Calculated properties

A neutral missing S atom (next to 3 Nb) in MoNbS₄ in P-6m2, no. 187 (24-atom supercell) was studied in optB88-vdW, where its DOS near EF (about ±0.4 eV) equals 0.280 states/eV per atom.